Computed values

| crystal | space group | system | functional | result |
|---|---|---|---|---|
| ordered W0.5Mo0.5S2 | P-6m2, No. 187 | biaxially strained by +1.5% in the (0001) plane | PBE+D3(BJ) | energy relative to the unstrained cell 6.650 meV/atom; mean in-plane stress, positive in tension 4.169 GPa |
| ordered Cd0.5Zn0.5O | P3m1, No. 156 | biaxially strained by -1.5% in the (0001) plane | SevenNet-l3i5 (machine-learned potential) | energy relative to the unstrained cell 2.795 meV/atom; mean in-plane stress, positive in tension -2.064 GPa |
| ordered Cd0.2Zn0.8S | R3m, No. 160 | (0001) biaxial strain, ε∥ = +2.4%, ε⊥ = 0 | PET-OMAD-S (machine-learned potential) | energy relative to the unstrained cell 11.40 meV/atom; mean in-plane stress, positive in tension 3.585 GPa |
| Mg2Zn2SeTe3 | Pmm2, No. 25 | sheared by +1.8% between the [001] and [010] axes | DFT-PBE | energy relative to the unstrained cell 0.663 meV/atom; shear stress 0.391 GPa |
| Ruddlesden–Popper Sr3Ti2O7 | I4/mmm | -2.4% uniaxial strain along [110] | PET-OMat-S (machine-learned potential) | energy relative to the unstrained cell 5.364 meV/atom; uniaxial stress, positive in tension -5.451 GPa |
| ordered Hf0.25Zr0.75N | C2/m, No. 12 | uniaxial strain ε = -2.4% along [100] | PET-OMat-S (machine-learned potential) | energy relative to the unstrained cell 6.822 meV/atom; uniaxial stress, positive in tension -7.777 GPa |
| ordered Si0.5Ge2.5N4 | Pm, No. 6 | uniaxial strain ε = -0.75% along [001] | DFT-r2SCAN | energy relative to the unstrained cell 0.573 meV/atom; uniaxial stress, positive in tension -1.772 GPa |
| GeBi2Te4 | - | 2D sheet, ε_biax = +2% in plane | MACE-MPA-0 (machine-learned potential) | energy relative to the unstrained cell 5.053 meV/atom; mean in-plane stress, positive in tension 1.665 N/m |
| In2Ga2AsSb3 | Cm, No. 8 | (001) biaxial strain, ε∥ = +1.5%, ε⊥ = 0 | DFT-r2SCAN | energy relative to the unstrained cell 4.932 meV/atom; mean in-plane stress, positive in tension 1.678 GPa |
| Sn4S5Se3 | Cm | -3% biaxial strain in the (001) plane | PET-MAD-S 1.6 (machine-learned potential) | energy relative to the unstrained cell 14.94 meV/atom; mean in-plane stress, positive in tension -3.424 GPa |
| Hf3NbO8 | Pm-3m, No. 221 | biaxially strained by -3% in the (001) plane | DFT-PBEsol | energy relative to the unstrained cell 38.42 meV/atom; mean in-plane stress, positive in tension -20.21 GPa |
| MgZn2O3 | Cmc2_1, No. 36 | sheared by +4.5% between the [010] and [100] axes | MACE-MPA-0 (machine-learned potential) | energy relative to the unstrained cell 3.173 meV/atom; shear stress 1.828 GPa |
| Li2TaNbO6 | R-3, No. 148 | uniaxial strain ε = +2.4% along [0001] | DFT (LDA) | energy relative to the unstrained cell 3.993 meV/atom; uniaxial stress, positive in tension 5.589 GPa |
| γ-cuprous chloride | - | uniaxial strain ε = -1% along [001] | RPBE | energy relative to the unstrained cell 0.135 meV/atom; uniaxial stress, positive in tension -0.165 GPa |
| TiTaCo6 | P4/mmm, No. 123 | biaxially strained by +3% in the (100) plane | MACE-MPA-0 (machine-learned potential) | energy relative to the unstrained cell 14.38 meV/atom; mean in-plane stress, positive in tension 5.756 GPa |
| BaAlSiH | P3m1 | -1.6% biaxial strain in the (0001) plane | PET-MAD-S 1.6 (machine-learned potential) | energy relative to the unstrained cell 4.406 meV/atom; mean in-plane stress, positive in tension -2.134 GPa |
| ordered Sn0.25Si0.25Ge0.5 | P-4m2, No. 115 | uniaxial strain ε = -2% along [100] | rSCAN | energy relative to the unstrained cell 3.905 meV/atom; uniaxial stress, positive in tension -2.553 GPa |
| α-aluminium hydride | - | uniaxial strain ε = +2% along [0001] | DFT-r2SCAN | energy relative to the unstrained cell 0.870 meV/atom; uniaxial stress, positive in tension 2.369 GPa |
| ZrMoN2 | C2/m, No. 12 | biaxially strained by -1.6% in the (001) plane | DFT-PBEsol | energy relative to the unstrained cell 7.766 meV/atom; mean in-plane stress, positive in tension -7.502 GPa |
| Al4PAs2Sb | Pmm2, No. 25 | uniaxial strain ε = +2.4% along [100] | DFT-PBEsol | energy relative to the unstrained cell 4.055 meV/atom; uniaxial stress, positive in tension 2.286 GPa |
| L12 Pd3Fe | - | (001) biaxial strain, ε∥ = +2.4%, ε⊥ = 0 | MEAM (force field) | energy relative to the unstrained cell 17.63 meV/atom; mean in-plane stress, positive in tension 7.744 GPa |
| half-Heusler LiMgP | - | uniaxial strain ε = +1% along [110] | DFT-r2SCAN | energy relative to the unstrained cell 0.608 meV/atom; uniaxial stress, positive in tension 1.097 GPa |
| BaTiO3 | Amm2 | -0.8% biaxial strain in the (001) plane | DFT-PBE | energy relative to the unstrained cell 1.669 meV/atom; mean in-plane stress, positive in tension -2.519 GPa |
| Pb6SSe2Te3 | C2/m, No. 12 | biaxially strained by +2.4% in the (001) plane | DFT-PBEsol | energy relative to the unstrained cell 7.143 meV/atom; mean in-plane stress, positive in tension 1.554 GPa |
| Y2ScInN4 | R3m, No. 160 | biaxially strained by -1.2% in the (0001) plane | SevenNet-l3i5 (machine-learned potential) | energy relative to the unstrained cell 4.497 meV/atom; mean in-plane stress, positive in tension -4.478 GPa |
| In4AlGaAs2Sb4 | Cm, No. 8 | (010) biaxial strain, ε∥ = +1%, ε⊥ = 0 | DFT-PBEsol | energy relative to the unstrained cell 2.094 meV/atom; mean in-plane stress, positive in tension 1.112 GPa |
| ideal beta-cristobalite silicon dioxide | - | biaxially strained by -2% in the (110) plane | PET-OMAD-S+D3(BJ) (machine-learned potential) | energy relative to the unstrained cell 10.41 meV/atom; mean in-plane stress, positive in tension -4.917 GPa |
| NaZnAs | P4/nmm, No. 129 | biaxially strained by +0.75% in the (001) plane | SevenNet-l3i5 (machine-learned potential) | energy relative to the unstrained cell 0.443 meV/atom; mean in-plane stress, positive in tension 0.453 GPa |
| Mg3Li2Au | P-3m1, No. 164 | biaxially strained by +1.5% in the (10-10) plane | PET-OMat-S (machine-learned potential) | energy relative to the unstrained cell 2.012 meV/atom; mean in-plane stress, positive in tension 1.161 GPa |
| ordered CoGe0.25Si0.75 | P2_1, No. 4 | uniaxial strain ε = +2.4% along [010] | GFN1-xTB (tight binding) | energy relative to the unstrained cell 2.146 meV/atom; uniaxial stress, positive in tension 2.516 GPa |
| ordered Ge0.5Si2.5N4 | I-4, No. 82 | biaxially strained by +3% in the (001) plane | SevenNet-l3i5 (machine-learned potential) | energy relative to the unstrained cell 19.31 meV/atom; mean in-plane stress, positive in tension 10.25 GPa |
| Ge7Si3 | R3m | +0.8% biaxial strain in the (10-10) plane | GFN1-xTB (tight binding) | energy relative to the unstrained cell 1.276 meV/atom; mean in-plane stress, positive in tension 1.066 GPa |